an S-vacancy–2H complex near the interface of an amorphous HfO2 overlayer on monolayer MoS2 (1.5 Å inside the MoS2 monolayer, measured from interface 1) was studied in HSE06+D3(BJ) (remark: one site in one model; the passivant doesn't stay bonded at the defect; its depth differs with its charge; not checked against measurements), where its binding energy (positive if bound) relative to 2 separate atoms of interstitial H 0.2 Å into the amorphous HfO2 (Fermi level at the VBM of monolayer MoS2) equals -0.58 eV and its binding energy (positive if bound) relative to 2 separate atoms of interstitial H 0.2 Å into the amorphous HfO2 (Fermi level at mid-gap of monolayer MoS2) equals -0.40 eV.